First-principles data

Within r2SCAN+D3(BJ), Pt3 S3 Se7 Zr2 [P3m1, no. 156] is found to have a unit-cell parameter a of 3.696 Å, a c-axis lattice parameter of 27.73 Å, a D_calc of 7.168 g/cm3 and an avg. NN distance rNN of 2.537 Å. Al1 Co4 Ge1 Mn2 [P4/mmm, no. 123] (uniaxially strained by +3% along [001]) was studied in r2SCAN meta-GGA, where its unit-cell parameter a equals 3.972 Å, its c-axis lattice parameter equals 5.845 Å, its D_calc equals 8.017 g/cm3, its avg. NN distance rNN equals 2.462 Å, its minimum first-shell coordination distance d_min of Ge equals 2.458 Å and its longest center-to-vertex distance in the Ge coordination polyhedron equals 2.458 Å. Within DFT (PBEsol), BaSrFe2O6 [P4/mmm] (spins parallel) is found to have a unit-cell parameter a of 3.850 Å, a c-axis lattice parameter of 7.687 Å, a D_calc of 6.306 g/cm3 and an avg. NN distance rNN of 2.072 Å. Ag5 Pt1 [P-62m, no. 189] was studied in DFT (PBEsol), where its unit-cell parameter a equals 4.920 Å, its c-axis lattice parameter equals 4.670 Å, its D_calc equals 12.46 g/cm3 and its avg. NN distance rNN equals 2.818 Å.